Task: estimate the DFT (r2SCAN) result for an O atom (bonded to 2 Ga and 2 Zn; 3.23 Å from the defect) at interstitial H (charge +1; as a hydroxyl; nearest metals Zn at 2.4 Å, Zn at 2.5 Å, Zn at 2.7 Å, Ga at 2.9 Å and In at 2.9 Å) in amorphous indium gallium zinc oxide with an atomic ratio of In:Ga:Zn = 1:3:6 (remark: not checked against measurements; a learned potential made the glass; without the cell's charged background, about 0.2 eV higher per unit of positive charge; with the core hole its sign may differ).
Answer: initial-state O 1s binding-energy shift (relative to its element's mean in the defect-free film) 0.58 eV and initial-state O 1s binding-energy shift (relative to the same atom without the defect) 0.01 eV

Q: What does B3LYP-D4/C-PCM with no outer waters give for aqueous [Pb(C2H4NO2)(H2O)3]⁺ (roughly square pyramidal, singlet, ligand bound by 1 amine N and 1 carboxyl O; ligand, in any protonation state: glycinate)?
A: The bond length from Pb to the ligand's carboxyl O is 2.424 Å, the bond length from Pb to the ligand's amine N is 2.471 Å, the shortest bond length from Pb to water is 2.632 Å and the longest bond length from Pb to water is 2.709 Å.

Task: estimate the PBEsol ΔSCF on HSE06 geometries result for an O atom (bonded to 2 Si at 1.64 Å with an angle of 157°; 1.6 Å from the defect's centre; 0.2 Å into the Si from the interface) at a Si dangling bond (backed by two Si and one O) (charge 0; spin moment 1 μB; 0.6 Å into the Si from the interface) in a stack of HfO2 on Si(001) (remark: atoms' shifts narrowly missed their lab check; one small model of the interface; the mean of any spin-split line).
Answer: core-level O 1s binding-energy shift (relative to the same atom without the defect) -0.11 eV

Q: What does DFT (r2SCAN) give for O interstitial near the amorphous SiO₂/amorphous InGaZnO₄ interface (0.4 Å into the amorphous InGaZnO4 from interface 2, bonded to 1 O + 1 Si at charge +1, bonded to 1 Si + 1 Zn at charge -2) (remark: one site in one model; a metastable level in HSE06; the glass itself may hold the carrier; the defect moves or rebonds away from this site; the same calculation in HSE06 missed its lab check)?
A: The transition level above valence band of amorphous InGaZnO4 (0/-1) is 0.89 eV.

Task: estimate the r2SCAN ΔSCF on r2SCAN+rVV10 geometries result for an Al atom (in C9H23Al2O2; bonded to 2 O and C, and to O of the surface) of the adsorbed product of the step O-SiMe3* + [AlMe2(OiPr)]2 → O-Al2Me3(OiPr)2* + SiMe4 (earlier: SiMe3(NMe2) binds at O-H and loses NMe2 as HNMe2) on α-cristobalite SiO2(101) with 4.9 single silanols per nm² (coverage 0.61 per nm²) (remark: its lab check passed, but had no case like this; its calibration, in a metal, may not carry over; the product may have lower forms).
Answer: core-level Al 2p3/2 binding energy (from the vacuum level of the adsorbate-free surface, calibrated to one measured line) 79.50 eV

Task: estimate the DFT (LDA) result for La,W-codoped polar orthorhombic ZrO₂ (Pca2₁) with 6.25% La and 3.12% W on the cation sites (fully relaxed, one Zr₂₉La₂WO₆₄ special quasirandom structure (SQS), single-domain, x_1 along the long axis and x_3 along P, with P referenced to fluorite) (remark: not checked against measurements).
Answer: elastic constant C11 364 GPa, elastic constant C22 377 GPa, elastic constant C33 350 GPa, elastic constant C23 133 GPa, elastic constant C13 122 GPa and elastic constant C12 155 GPa

Q: What does PW6B95-D3(BJ)//ωB97X-D3(BJ) give for the gas-phase reaction Si(OCH3)3(CH2CH2CH3) + SiH3OH → Si(OCH3)2(OSiH3)(CH2CH2CH3) + CH3OH (second reactant: a molecular model of a lone silanol, in its smallest model; surface modeled: silica) (remark: not checked against measurements)?
A: The reaction enthalpy at 298 K is -21.6 kJ/mol.

Task: estimate the r2SCAN-D4//ωB97X-D3(BJ) result for gaseous RhHCl⁻ (triplet, anion of: chlorohydridorhodium) (remark: the singlet is spin-contaminated, so the true gap is probably about twice this).
Answer: electronic energy of the singlet relative to the triplet 0.36 eV

Task: estimate the r2SCAN+rVV10 result for a surface W atom (bonded to 10 W, and to Ru of the adsorbate; level with the adsorbate-free surface's top heavy atom; one of 4 alike) beside the adsorbed product of the step RuCp2 → Ru(C5H5)* + C5H5* on pristine tungsten (110) substrate (adsorbed at an areal density of 0.88/nm²) (remark: the product may have lower forms).
Answer: shortest bond length W-W 2.72 Å, longest bond length W-W 3.25 Å and bond length W-Ru (to the adsorbate) 2.44 Å

Q: What does rev-vdW-DF2//r2SCAN+rVV10 give for the reaction N-H* + SiH(NMe2)3 → N-Si(NMe2)3* + H2 (SiH(NMe2)3 = tris(dimethylamino)silane) on amorphous Si3N4 with 4.3 NH2 and 4.3 NH per nm² (1.16 nm² cell) (remark: not checked against measurements; its edge-sharing tetrahedra may be unusually reactive; one patch of a glass that a learned potential made; the slab has a lower form)?
A: The reaction energy (from the separated reactants to the adsorbed products) is -1.00 eV and the reaction energy (from the separated reactants to the separated products) is -1.03 eV.

Task: estimate the a collision-limit estimate on ωB97M-V//PBE0-D3(BJ) with Lindemann falloff result for the gas-phase reaction Al(N(CH3)2)2(EtCp) → Al(cyclo[C(CH2)CHCHCHCH])(N(CH3)2)2 + CH3 (remark: not checked against measurements).
Answer: log10 of an upper bound on the rate constant in s⁻¹ (300 °C, in 100 Pa of N2) -10.4

Q: What does PBE0-D3(BJ) give for the gas-phase reaction Ti(OiPr)4 + H2 → TiH(OiPr)3 + iPrOH?
A: The magnitude of the transition state's imaginary frequency is 1113 cm-1, the H-H distance in the transition state (breaking bond) is 1.014 Å, the Ti-O distance in the transition state (breaking bond) is 2.029 Å, the O-H distance in the transition state (forming bond) is 1.229 Å and the Ti-H distance in the transition state (forming bond) is 1.946 Å.

Q: What does transition-state theory on optB88-vdW//r2SCAN+rVV10 give for the reaction O-H* + Hf(OtBu)4 → O-Hf(OtBu)3* + tBuOH (Hf(OtBu)4 = tetrakis(tert-butoxo)hafnium) on non-crystalline Al₂O₃ with 7.2 surface OH groups per square nanometer (supercell area 2.22 nm², p_gas = 10 Pa) (remark: not checked against measurements; one patch of a glass that a learned potential made; other bonds change too; the slab has a lower form)?
A: The Arrhenius activation energy of desorption of the gaseous product (250 °C) is 0.71 eV and the log10 of the rate constant of desorption of the gaseous product in s⁻¹ (250 °C) is 12.2.

Task: estimate the HSE06 on r2SCAN geometries result for an In atom (bonded to 5 O; to 4 O without the defect; 3.15 Å from the defect) at an O vacancy (charge +2; the missing O was bonded to 2 In and 2 Zn; nearest metals Zn at 2.3 Å, Zn at 3.1 Å, In at 3.1 Å and In at 3.2 Å) in low-density a-InGaZnO₄ (ρ = 5.24 g/cm³) (remark: such values missed their lab check, which had only other elements; a learned potential made the glass).
Answer: quadrupole coupling C_Q of ¹¹⁵In 255 MHz

Task: estimate the scalar-relativistic r2SCAN result for the isolated neutral F–Ta diatomic system (spin-polarized (unrestricted), lowest state found).
Answer: expectation value of S² (1.1 Å apart) 1.01, expectation value of S² (1.2 Å apart) 1.01, expectation value of S² (1.3 Å apart) 1.01, expectation value of S² (1.4 Å apart) 1.01 and expectation value of S² (1.5 Å apart) 1.01

Q: What does r2SCAN-D4//ωB97X-D3(BJ) give for the product complex of the gas-phase protolysis HfF4 + HCl → HfClF3 + HF (singlet) (remark: not checked against measurements)?
A: The enthalpy at 298 K relative to the separated reactants is -17.0 kJ/mol.

Q: What does DFT-PBEsol give for perovskite SrTiO₃:Hf (6 Hf_Ti per 8 f.u.) (one quasi-random structure, cell and atomic positions fully optimized) (remark: not checked against measurements)?
A: The energy relative to 0.25 perovskite SrTiO3 + 0.75 perovskite SrHfO3 is 51.2 meV per formula unit.

Task: estimate the PBE0-D3(BJ)//ωB97X-D3(BJ) result for gaseous IrF(NH2) (name: amidofluoroiridium) (remark: not checked against measurements).
Answer: anion vertical detachment energy 2.16 eV

Task: estimate the DFT (r2SCAN) result for interstitial O near the interface of SiO2 on Si(001) under 1.5% biaxial compression (6.0 Å into the amorphous SiO2 from interface 1, bonded to 2 Si at charge 0, bonded to 2 Si at charge -2, Fermi level at the VBM of Si, against O2 molecules) (remark: one site in one model; the defect moves or rebonds away from this site; not checked against measurements).
Answer: formation energy (charge 0) 1.13 eV

Task: estimate the PBE0-D3(BJ)/SMD//B3LYP-D4 result for the aqueous-phase reaction of H₂O₂ with the hafnium silicate model cluster HfF₃–OSi(OH)₃ that breaks the Hf–O bond but preserves the O–O bond (1 M etchant, 3 more waters treated explicitly, bond from the metal to the incoming group forms first) (remark: this method missed its lab check; includes the metal's uptake of water; the metal may hold too few waters; forms with a further bridge, which can be much lower, were left out).
Answer: Gibbs energy of the product complex relative to the separated reactants (25 °C) -52.4 kJ/mol

Task: estimate the rev-vdW-DF2 result for a 4-atom Mo cluster on hydroxylated monoclinic HfO2(-111), with 2.3 terminal OH and 2.3 bridging OH per nm² (no reaction with the surface) (remark: the same calculation in r2SCAN+rVV10 missed its lab check; rests on an intact structure that is metastable against reacting with the surface).
Answer: energy of the heaped or upright form less the flat-lying form -0.15 eV

Task: estimate the scalar-relativistic r2SCAN result for the isolated neutral Y–Hg diatomic system (Φ = V/V_C, with V_C the bare-nucleus Coulomb repulsion, lowest electronic state found) (remark: not checked against measurements).
Answer: screening function (2.4 Å apart) 4.61e-05, screening function (2.6 Å apart) 1.03e-05, screening function (2.8 Å apart) -1.03e-05 and screening function (3 Å apart) -1.94e-05

Task: estimate the DFT (r2SCAN) result for the asymmetric 33.6° grain boundary (-2 -13 5)/(-3 -3 2) (Σ33) in fcc Cu.
Answer: excess volume per area 0.29 Å and shortest Cu-Cu distance 2.25 Å

Task: estimate the HSE06 on r2SCAN geometries result for a Zn atom (neighbours O at 1.98, 2.08, 2.09 and 2.16 Å; nearest metal Zn at 2.75 Å; 1.79 Å from the defect) at an O vacancy (charge +1; the missing O was bonded to 2 Ga and 1 Zn; nearest metals Ga at 1.6 Å, Zn at 1.8 Å, Ga at 2.0 Å, Ga at 3.3 Å and Ga at 3.4 Å) in amorphous indium gallium zinc oxide with an atomic ratio of In:Ga:Zn = 1:1:4 (remark: a learned potential made the glass; it may ionize in a larger cell; this form is never the stable one in HSE06).
Answer: net s spin on the atom (in its PAW sphere) 0.023 electrons, net p spin on the atom (in its PAW sphere) 0.019 electrons and net d spin on the atom (in its PAW sphere) 0.015 electrons

Q: What does scalar-relativistic CCSD(T) give for an isolated pair of neutral Si atoms (lowest electronic state found, relative to the separate atoms) (remark: not checked against measurements)?
A: The interaction energy (0.125 Å apart) is 10031.8 eV, the interaction energy (0.15 Å apart) is 7380.9 eV, the interaction energy (0.2 Å apart) is 4322.3 eV, the interaction energy (0.25 Å apart) is 2715.8 eV, the interaction energy (0.3 Å apart) is 1814.6 eV and the interaction energy (0.35 Å apart) is 1283.7 eV.

Task: estimate the PBE0-D3(BJ)//ωB97X-D3(BJ) result for the gas-phase dissociative ionization e⁻ + HiPr-fmd → CH3CHNHCHNCH(CH3)2 + CH3⁺ + 2 e⁻ (parent molecule: N,N'-diisopropylformamidine).
Answer: thermochemical threshold energy at 0 K 13.31 eV

Q: What does r2SCAN+rVV10//rev-vdW-DF2 give for the reaction Rh(CH2CHCH2)(CO)2* → Rh(CH2CCH2)(CO)2* + H* on Si-terminated MnP-type RhSi(011) (axes b < a < c) (remark: the same calculation in rev-vdW-DF2 missed its lab check; the barrier may be too low, as DFT didn't follow the whole path)?
A: The activation barrier from the adsorbed reactant is 1.97 eV and the energy of the transition state relative to the gas-phase reactant is -1.18 eV.

Q: What does optB88-vdW//r2SCAN+rVV10 give for the reaction MeSH → CH3S* + H* (MeSH = methanethiol) on bare Ru(0001) (1.01 nm² cell) (remark: not checked against measurements)?
A: The reaction energy (from the separated reactants to the adsorbed products) is -2.72 eV.

Task: estimate the ωB97M-V with measured sublimation enthalpies result for the reaction Rh(cod)Cp(g) + 13 (CH3)2NNH2(g) → Rh(s) + 13 CH3NCH2(g) + 13 HCN(g) + 43/2 H2(g) (cod: 1,5-cyclooctadiene) (remark: this method missed its lab check).
Answer: reaction enthalpy at 298 K 17.52 eV

Q: What does DFT-PBEsol give for a 3-atom W cluster on Si(100)-(2×1), with one NH2 and one H on each dimer, and every NH2 on the same side of the row (lowest form found, including any reaction with the surface) (remark: the same calculation in r2SCAN+rVV10 missed its lab check; an atom lies within the surface; it reacts with the surface, and a lower structure may well be missing)?
A: The energy per atom relative to the bulk metal is 2.25 eV and the binding energy per atom against free atoms (positive if bound) is 6.89 eV.

Q: What does rev-vdW-DF2//r2SCAN+rVV10 give for the removal of one surface atom as IrBr3(g) on initially bare Ir(111), after adsorbing 11.8 Br per nm² (0.76 nm² cell) (remark: not checked against measurements; a rebuilt layer, which a real surface needn't reach; an upper bound)?
A: The removal energy (at the easiest site found, with any ligands taken from the surface) is 3.06 eV.

Task: estimate the DFT (r2SCAN) result for H_i in the Mo(110)/a-SiO₂/Mo(110) stack with 1.8 excess O per nm² (4.9 Å from the electrode's outermost atomic layer at interface 1, in the amorphous SiO₂, 8.9×10¹³ cm⁻²) (remark: one site in one model).
Answer: number of Bader electrons that the electrode gains from the defect -0.26, Bader charge of the H atom 0.65 e and length of the H atom's shortest bond, to O 0.970 Å